Simulation summary

Compound	Space group	System	Method	Remark	E$_f$ [eV]
trigonal Ag$_3$As$_2$Ca$_3$Sb	P31m	neutral Ag antisite on the Ca site, supercell size: 27 atoms, reference: pure elements	PET-OMAD-S (machine-learned potential)	-	2.91
rhombohedral Mg$_3$InAlO$_6$ (magnesium indium aluminum oxide)	R3m	neutral O monovacancy (site 6 of 6), supercell size: 33 atoms, reference: pure elements	TPSS	doubtful: it includes the strain energy of another functional's geometry	4.66
monoclinic intermetallic MnCoNi$_6$	C2/m	neutral interstitial H, supercell size: 32 atoms, reference: pure elements	r2SCAN	-	0.19
tetragonal intermetallic MoRh$_2$Zn	P4/mmm	neutral Zn antisite on the Mo site, supercell size: 32 atoms, reference: pure elements	BLYP	doubtful: it includes the strain energy of another functional's geometry	-0.27
trigonal BaIrPdO$_6$ (barium iridium palladium oxide)	P312	neutral interstitial H, supercell size: 27 atoms, reference: pure elements	r²SCAN+rVV10	-	-1.14
tetragonal intermetallic CaPtPdAl$_2$	P4/nmm	neutral Ca monovacancy, supercell size: 40 atoms, reference: pure elements	LDA	doubtful: it includes the strain energy of another functional's geometry	3.74
tetragonal ordered Sn$_{0.125}$Ge$_{0.875}$	P$\bar{4}$m2	neutral Ge monovacancy (site 3 of 4), supercell size: 32 atoms, chemical potential limit: Ge-rich	r2SCAN	doubtful	2.61
triclinic CHf$_3$N$_3$Zr$_3$	P1	neutral Hf monovacancy (site 3 of 3), supercell size: 30 atoms, reference: pure elements	PBEsol	-	3.23
tetragonal intermetallic RuCu$_4$Al$_{10}$	I4/mmm	neutral interstitial C, supercell size: 30 atoms, reference: pure elements	PET-OMat-S (machine-learned potential)	-	1.32
V4C3	Cmmm	neutral V vacancy (5-fold site), 28-atom cell, V-rich	HSE06	doubtful: it includes the strain energy of another functional's geometry	5.22
tetragonal intermetallic Ti$_2$Ir$_2$In	P4/mbm	neutral Ir monovacancy, supercell size: 40 atoms, reference: pure elements	PET-OMat-S (machine-learned potential)	-	2.03
Mg3Pt2Au	P4/mmm	neutral Pt vacancy, 54-atom cell, from the pure elements	PBEsol	-	1.82
monoclinic Ca$_3$Cu$_4$Si$_2$ (calcium copper silicide)	C2/m	neutral Si antisite on the Cu site (next to 2 Cu and 1 Si), supercell size: 27 atoms, reference: pure elements	r²SCAN+rVV10	-	-1.02
Ca2AlGeAs	P-1	neutral Al vacancy, 30-atom cell, from the pure elements	PBEsol	-	1.68
Zr2MoN3	C2/m	neutral N vacancy (site 2 of 4), 36-atom cell, from the pure elements	r2SCAN	-	2.81
trigonal Hf$_5$TiC$_6$ (hafnium titanium carbide)	P$\bar{3}$m1	neutral C monovacancy (site 3 of 3), supercell size: 36 atoms, reference: pure elements	HSE06	doubtful: it includes the strain energy of another functional's geometry	0.89
cubic intermetallic TiW$_7$	Im$\bar{3}$m	neutral W monovacancy (next to 2 Ti and 6 W), supercell size: 32 atoms, chemical potential limit: W-rich	HSE06	doubtful: it includes the strain energy of another functional's geometry	4.44
tetragonal Ir$_2$Ni$_4$In$_2$C (iridium nickel indium carbide)	P4/mmm	neutral C monovacancy, supercell size: 36 atoms, reference: pure elements	PBEsol	-	0.56
trigonal CaH$_2$O$_2$	P$\bar{3}$m1	neutral interstitial Li, supercell size: 70 atoms, reference: pure elements	HSE06	doubtful: it includes the strain energy of another functional's geometry	1.49
orthorhombic intermetallic Hf$_2$Zr$_2$Al$_3$	Cmmm	neutral Zr monovacancy, supercell size: 28 atoms, reference: pure elements	N12	doubtful: it includes the strain energy of another functional's geometry	4.40
tetragonal Ca$_2$Cu$_4$GaSi$_3$ (calcium copper gallium silicide)	P$\bar{4}$m2	neutral Si monovacancy (4-fold site), supercell size: 30 atoms, reference: pure elements	HSE06	doubtful: it includes the strain energy of another functional's geometry	1.31
Co2AlGe	P4/mmm	neutral Ge vacancy, 32-atom cell, from the pure elements	HSE06	doubtful: it includes the strain energy of another functional's geometry	1.82
hexagonal Cd$_3$S$_2$Se	P6$_3$mc	neutral interstitial F, supercell size: 36 atoms, reference: pure elements	PBEsol+D3(BJ)	doubtful: it includes the strain energy of another functional's geometry	-1.73
tetragonal intermetallic V$_3$Pd$_2$	I4/mmm	neutral Pd monovacancy, supercell size: 25 atoms, chemical potential limit: V-rich	r2SCAN	-	1.48
monoclinic PbSeSnTe	P2/m	neutral Te antisite on the Sn site, supercell size: 32 atoms, reference: pure elements	r2SCAN	doubtful	1.26
orthorhombic intermetallic Mg$_{14}$NiSn	Amm2	neutral Mg monovacancy (site 2 of 7), supercell size: 32 atoms, reference: pure elements	TPSS	doubtful: it includes the strain energy of another functional's geometry	0.89
rhombohedral TaNb$_4$VN$_6$ (tantalum niobium vanadium nitride)	R3	neutral Nb monovacancy (site 2 of 2), supercell size: 48 atoms, reference: pure elements	r²SCAN+SOC	-	2.50
InSbCl6	P312	neutral O interstitial, 24-atom cell, from the pure elements	vdW-DF-C09	doubtful: it includes the strain energy of another functional's geometry	0.43
monoclinic GeSi$_{10}$Sn$_3$	Cm	neutral Si monovacancy (site 6 of 10), supercell size: 42 atoms, reference: pure elements	r2SCAN	-	2.27
BaAu3Si	I4mm	neutral Ba interstitial, 25-atom cell, from the pure elements	PBEsol	-	2.24
Zr4AlC2Sb	P-6m2	neutral Zr vacancy (site 2 of 2), 32-atom cell, from the pure elements	HSE06	doubtful: it includes the strain energy of another functional's geometry	5.97
cubic NaCaIrH$_6$ (sodium calcium iridium hydride)	F$\bar{4}$3m	neutral Na monovacancy, supercell size: 72 atoms, reference: pure elements	r2SCAN	-	4.49